harmonic transition-state theory on rev-vdW-DF2 predicts that the reaction RhO(EtCp)* → RhO* + (EtCp)* on Rh(211) (remark: this method missed its lab check on barriers; a bond is so stretched that an adsorbate may be little more than its pieces) has a log₁₀ of the forward rate constant k_f (s⁻¹) at 200 °C of 8.9, a log₁₀ of the forward rate constant k_f (s⁻¹) at 300 °C of 9.6 and a log₁₀ of the forward rate constant k_f (s⁻¹) at 400 °C of 10.1.

harmonic transition-state theory on rev-vdW-DF2 predicts that the reaction ScCp2* → Sc(Cp)* + (Cp)* on Sc/Si-terminated ScSi(010) (axes c < a < b) (remark: this method missed its lab check on barriers; DFT didn't follow the whole path) has a log₁₀ of the forward rate constant k_f (s⁻¹) at 200 °C of 0.8, a log₁₀ of the forward rate constant k_f (s⁻¹) at 300 °C of 3.1, a log₁₀ of the forward rate constant k_f (s⁻¹) at 400 °C of 4.8 and a base-10 logarithm of the per-site reverse rate constant in s⁻¹ at 300 °C and unit coverages of 9.8.

harmonic transition-state theory on optB88-vdW//rev-vdW-DF2 predicts that the reaction Ru(C2H5)Cp(CO)2* → RuCp(CO)2* + C2H5* on Ru(10-15) precovered with 8.9 NH per nm² (A = 1.69 nm²) (remark: the same calculation in rev-vdW-DF2 missed its lab check on clean surfaces' barriers; may be too fast, as any rise to the separated fragments isn't counted) has a log₁₀ of the forward rate constant k_f (s⁻¹) at 200 °C of -4.3, a log₁₀ of the forward rate constant k_f (s⁻¹) at 300 °C of -1.3, a log₁₀ of the forward rate constant k_f (s⁻¹) at 400 °C of 0.8 and a log10 of the reactive sticking probability at 300 °C, assuming no blocking by the layer of -7.9.

harmonic transition-state theory on r2SCAN+rVV10//rev-vdW-DF2 gives SiH3N(CH3)2* dissociating to SiH2N(CH3)2* + H* on Ni/Si-terminated NiSi(111) at 1.9 acac/nm² (1.54 nm² cell, acac: acetylacetonate) (remark: the same calculation in rev-vdW-DF2 missed its lab check on clean surfaces' barriers; an adsorbed state may be short-lived; the saddle has no imaginary mode on a rigid slab; may be too fast, as any rise to the separated fragments isn't counted) a log₁₀ of the forward rate constant k_f (s⁻¹) at 200 °C of 10.0, a log₁₀ of the forward rate constant k_f (s⁻¹) at 300 °C of 10.3 and a log₁₀ of the forward rate constant k_f (s⁻¹) at 400 °C of 10.6.

harmonic transition-state theory on optB88-vdW//rev-vdW-DF2 predicts that SiICH3* dissociation to CH3* and SiI* on the silicon-terminated (021) surface of C49-phase TiSi2 (a < c < b setting) (remark: the same calculation in rev-vdW-DF2 missed its lab check on barriers) has a log₁₀ of the forward rate constant k_f (s⁻¹) at 200 °C of -1.2, a log₁₀ of the forward rate constant k_f (s⁻¹) at 300 °C of 1.3, a log₁₀ of the forward rate constant k_f (s⁻¹) at 400 °C of 3.0 and a base-10 logarithm of the per-site reverse rate constant in s⁻¹ at 300 °C and unit coverages of -1.7.

harmonic transition-state theory on rev-vdW-DF2 predicts that the Langmuir–Hinshelwood step (CH3)3CNH2* + O* → CH3C(CH2)(CH3)NH2* + OH* on the (110) surface of Mo precovered with 10.7 O per nm² (A = 1.12 nm²) (remark: this method missed its lab check on clean surfaces' barriers; the layer has a lower arrangement that the search missed; the layer rearranges into a higher form than its reference, and a lower one may exist; may be too fast, as any rise to the separated fragments isn't counted) has a log10 of the forward rate coefficient in s⁻¹ per surface site at 200 °C, for unit coverages of the reactants of -2.9, a log10 of the forward rate coefficient in s⁻¹ per surface site at 300 °C, for unit coverages of the reactants of -0.2 and a log10 of the forward rate coefficient in s⁻¹ per surface site at 400 °C, for unit coverages of the reactants of 1.6.

harmonic transition-state theory on rev-vdW-DF2 predicts that *Mo(NH3)P(PF3)3 → *MoP(PF3)3 + *NH3 on β-Mo2N(001) (Mo/N-terminated) (remark: this method missed its lab check on barriers) has a log₁₀ of the forward rate constant k_f (s⁻¹) at 200 °C of 11.8, a log₁₀ of the forward rate constant k_f (s⁻¹) at 300 °C of 12.1 and a log₁₀ of the forward rate constant k_f (s⁻¹) at 400 °C of 12.3.

harmonic transition-state theory on optB88-vdW//rev-vdW-DF2 gives the decomposition of AlCl3* to AlCl2* + Cl* over Al/Co-terminated CoAl(110) in the presence of coadsorbed CH2CHCH2 (3.3 nm⁻²) (A = 0.91 nm²) (remark: the same calculation in rev-vdW-DF2 missed its lab check on clean surfaces' barriers; the barrier may be too high, as the path starts above the reactants' lowest state; the saddle has no imaginary mode on a rigid slab; the layer rearranges into a higher form than its reference, and a lower one may exist; may be too fast, as any rise to the separated fragments isn't counted) a log₁₀ of the forward rate constant k_f (s⁻¹) at 200 °C of 5.1, a log₁₀ of the forward rate constant k_f (s⁻¹) at 300 °C of 6.4, a log₁₀ of the forward rate constant k_f (s⁻¹) at 400 °C of 7.3 and a log10 of the reactive sticking probability at 300 °C, assuming no blocking by the layer of 0.0.

harmonic transition-state theory on RPBE//rev-vdW-DF2 predicts that the reaction TiF4* + H* → TiF3* + HF* on Si/Ti-terminated Ti5Si3(0001) (remark: the program warned about an electronic state) has a log10 of the forward rate coefficient in s⁻¹ per surface site at 200 °C, for unit coverages of the reactants of -15.1, a log10 of the forward rate coefficient in s⁻¹ per surface site at 300 °C, for unit coverages of the reactants of -10.2, a log10 of the forward rate coefficient in s⁻¹ per surface site at 400 °C, for unit coverages of the reactants of -6.7 and a base-10 logarithm of the per-site reverse rate constant in s⁻¹ at 300 °C and unit coverages of 5.8.

harmonic transition-state theory on optB88-vdW//rev-vdW-DF2 predicts that the reaction Hf(Cp)* → Hf(cyclo[CCHCHCHCH])* + H* on Hf/N-terminated HfN(100) (remark: the same calculation in rev-vdW-DF2 missed its lab check on barriers) has a log₁₀ of the forward rate constant k_f (s⁻¹) at 200 °C of 1.3, a log₁₀ of the forward rate constant k_f (s⁻¹) at 300 °C of 3.2, a log₁₀ of the forward rate constant k_f (s⁻¹) at 400 °C of 4.6 and a base-10 logarithm of the per-site reverse rate constant in s⁻¹ at 300 °C and unit coverages of 0.9.

harmonic transition-state theory on RPBE//rev-vdW-DF2 predicts that W(CH3)6* → W(CH3)5* + CH3* on tetragonal WSi2(112) (Si-terminated) with 3.2 N(CH3)2/nm² preadsorbed (A = 1.24 nm²) (remark: may be too fast, as any rise to the separated fragments isn't counted; the reactant is unbound in this method, so this means little) has a log₁₀ of the forward rate constant k_f (s⁻¹) at 200 °C of 5.7, a log₁₀ of the forward rate constant k_f (s⁻¹) at 300 °C of 6.9 and a log₁₀ of the forward rate constant k_f (s⁻¹) at 400 °C of 7.8.

harmonic transition-state theory on rev-vdW-DF2 gives N2H4* + I* → NH2NH* + HI* on Cu(111) (remark: this method missed its lab check on barriers; the path's real top is probably higher; a lower minimum lies just before the saddle; only an estimate, as no saddle converged) a log10 of the forward rate coefficient in s⁻¹ per surface site at 200 °C, for unit coverages of the reactants of -4.3, a log10 of the forward rate coefficient in s⁻¹ per surface site at 300 °C, for unit coverages of the reactants of -1.3 and a log10 of the forward rate coefficient in s⁻¹ per surface site at 400 °C, for unit coverages of the reactants of 0.8.